Computed values

K2MgC2O6 in R-3m, neutral point defect V_{C}, periodic cell with 44 atoms by r²SCAN+D4 -> total spin magnetic moment of the cell 4 Bohr magnetons, maximum local spin moment 1.218 Bohr magnetons
Co7Pd intermetallic in P-6m2, neutral point defect V_{Co} (site 3 of 3), periodic cell with 24 atoms by GGA-PBEsol -> DOS within ~0.4 eV of EF 0.997 states/eV per atom, spin polarisation near the Fermi level -58.37 %, total spin magnetic moment of the cell 33.97 Bohr magnetons, maximum local spin moment 1.751 Bohr magnetons
magnesium zinc tin oxide Mg3ZnSn2O8 in Imm2 by HSE -> a 6.030 Å, unit-cell parameter b 6.210 Å, cell parameter along the c axis 8.595 Å
HfZrAu2 intermetallic in P4mm, neutral point defect V_{Hf}, periodic cell with 32 atoms by r²SCAN -> average nearest-neighbor outward relaxation at the defect site -0.075 Å, maximum displacement of a host atom from its unrelaxed position 0.285 Å